First-principles data

## ordered Al0.75In0.25 (No. 139)
PET-MAD-S 1.6 (machine-learned potential) results
mixing enthalpy (reference states: In and Al, both in space group I4/mmm): 142.1 meV atom⁻¹

## ordered Al0.5In0.5 (No. 123)
GGA-PBE results
remark: doubtful: it includes the strain energy of another functional's geometry
mixing enthalpy (reference states: In and Al, both in space group I4/mmm): 194.7 meV atom⁻¹